DFT results

Crystal, Case, Theory, Remark, a_iso(²⁷Al) [MHz], b(²⁷Al) = (A_∥ − A_iso)/2 [MHz]
corundum (Al₂O₃), "defect pair of Ge replacing Al and a vacant Al site, charge -1, spin 1/2, about C1 symmetry, nucleus: Al with 6 O at 1.91 to 1.93 Å, part of the defect, 3.75 Å from the atom with the most spin", r²SCAN on HSE06 geometries, the isotropic part lacks core polarization, -0.57, 0.32